First-principles data

With r2SCAN, we obtain for MgTi4Co5 (P4/mmm, no. 123) (remark: the magnetic order is undecided) a largest atomic moment of 1.40 μB, a magnetisation of 0.28 T, a size of the spin polarisation at Fermi level of 52 % and a lead of parallel spins over the best other order of 2 meV per magnetic atom.

With r²SCAN+U, we obtain for Li3CrO4 (Pmn21, no. 31) a largest atomic moment of 0.79 μB, a magnetisation of 0.14 T and a lead of parallel spins over the best other order of 1 meV per magnetic atom.

With r²SCAN+U, we obtain for Ca5Cu6O12 (P2/c, no. 13) a largest atomic moment of 0.66 μB, a magnetisation of 0.00 T and a lead of parallel spins over the best other order of -3 meV per magnetic atom.

With r²SCAN+U+rVV10, we obtain for Al2VO5 (Cmcm, no. 63) (remark: the magnetic order is undecided) a largest atomic moment of 0.78 μB, a magnetisation of 0.15 T and a lead of parallel spins over the best other order of 1 meV per magnetic atom.

Calculations on Sr2NiRh2 (Cmce) with r2SCAN (remark: the magnetic order is undecided) yield a largest atomic moment of 0.72 μB, a magnetisation of 0.00 T, a size of the spin polarisation at Fermi level of 0.00 % and a lead of parallel spins over the best other order of -4 meV per magnetic atom.

Calculations on La3SnSi (Cmmm, no. 65) with r²SCAN+rVV10 yield a largest atomic moment of 0.12 μB, a magnetisation of 0.00 T, a size of the spin polarisation at Fermi level of 0.00 % and a lead of parallel spins over the best other order of -40 meV per magnetic atom.

Calculations on CaMn3Ti4O12 (Im-3, no. 204) with r2SCAN yield a largest atomic moment of 4.03 μB, a magnetisation of 0.00 T and a lead of parallel spins over the best other order of -9 meV per magnetic atom.

With r2SCAN, we obtain for Ruddlesden–Popper Sr4Ru3O10 (Cmce, no. 64) (remark: the magnetic order is undecided) a largest atomic moment of 1.19 μB, a magnetisation of 0.32 T, a size of the spin polarisation at Fermi level of 100 % and a lead of parallel spins over the best other order of 1 meV per magnetic atom.